{"compound": "the reaction CH2C(O)CHCCH* → CH2CCHCCH* + O* on Mo(110)", "method": "harmonic transition-state theory on rev-vdW-DF2", "remark": "this method missed its lab check on barriers", "log10(k_f/s⁻¹) at 200 °C": 6.0, "log10(k_f/s⁻¹) at 300 °C": 7.3, "log10(k_f/s⁻¹) at 400 °C": 8.2, "log₁₀(k_−1/s⁻¹), reverse step, per site with θ = 1 for each reacting adsorbate, T = 300 °C": -5.7}
{"compound": "reaction Ru(Me-amd)* + O* → Ru(CH3NC(CH3)NCH2)* + OH* on Ru(10-15)", "system": "Me-amd: N,N'-dimethylacetamidinate", "method": "harmonic transition-state theory on r2SCAN+rVV10//rev-vdW-DF2", "remark": "the same calculation in rev-vdW-DF2 missed its lab check on barriers", "lg(k_f/s⁻¹) at 200 °C, site-normalised, unit coverages": -3.2, "lg(k_f/s⁻¹) at 300 °C, site-normalised, unit coverages": -0.4, "lg(k_f/s⁻¹) at 400 °C, site-normalised, unit coverages": 1.6, "log₁₀(k_−1/s⁻¹), reverse step, per site with θ = 1 for each reacting adsorbate, T = 300 °C": 0.1}